When Al$_2$P$_4$Sr$_3$ (C2/c) is calculated with GW (G0W0 from r2SCAN), the calculated minimum direct energy gap is 2.35 eV, the renormalisation factor Z at the valence-band maximum is 0.76, the quasiparticle weight at the conduction band minimum is 0.79, the calculated E$_g$ (with SOC) is 2.35 eV and the calculated minimum vertical band gap in the presence of SOC is 2.35 eV.